Computed values

An In atom (neighbours O at 1.99, 2.02, 2.15 and 2.24 Å; nearest metal Ga at 2.90 Å; 2.22 Å from the defect) at an O vacancy (charge +2; the missing O was bonded to 2 In and 1 Ga; nearest metals In at 2.2 Å, Ga at 2.3 Å, Zn at 2.8 Å and In at 3.3 Å) in low-density amorphous InGaZnO4 (4.75 g/cm³) was studied in LAK on r2SCAN geometries (remark: such values missed their lab check, which had only other elements; a learned potential made the glass; includes a lasting rearrangement of the glass), where its indium-115 quadrupolar coupling C_Q equals 594 MHz and its asymmetry parameter of the nuclear quadrupole interaction equals 0.83.